Mg2 Pb1 S4 Zn1 (P3m1), lattice parameters set to Mg₂HgZnS₄ values by DFT (r2SCAN) (remark: doubtful) → hole mass (harmonic mean over directions) 1.339 m_e
GeHfO3 (Pm-3m), at 3 GPa by DFT (r2SCAN) (remark: doubtful) → hole mass (harmonic mean over directions) 1.639 m_e
N2 O1 Ta1 Y1 (P3₂21) by DFT (r2SCAN) → hole mass (harmonic mean over directions) 0.697 m_e, energy relative to the P21/c structure 73.36 meV/atom
beta-plumbous oxide, at 3 GPa by rev-vdW-DF2 → hole mass (harmonic mean over directions) 1.729 m_e